Calculations on K2H2Te in C2/c with DFT-HSE06 yield a lattice parameter along the a axis of 10.20 Å, a unit-cell edge length b of 5.783 Å, a lattice constant c of 10.07 Å, a crystal density of 2.481 g/cm3, an average nearest-neighbor distance of 2.349 Å and a β (conventional cell) of 110.6 deg.
With DFT-PBE, we obtain for Sc2CoSi2 in C2/m a lattice parameter along the a axis of 9.878 Å, a unit-cell edge length b of 3.956 Å, a lattice constant c of 9.437 Å and a β (conventional cell) of 118.8 deg.
With DFT-r2SCAN, we obtain for Lu3AlO6 in R3 (at 9 GPa) a lattice parameter along the a axis of 5.385 Å, a lattice constant c of 13.78 Å, a crystal density of 9.324 g/cm3 and an average nearest-neighbor distance of 1.983 Å.
Experimentally, RhB (P63/mmc) has a = 3.309, c = 4.224 Å (hexagonal). Calculations on RhB in P63/mmc with DFT-PBEsol yield a lattice parameter along the a axis of 3.356 Å, a lattice constant c of 4.087 Å, a crystal density of 9.472 g/cm3 and an average nearest-neighbor distance of 2.117 Å.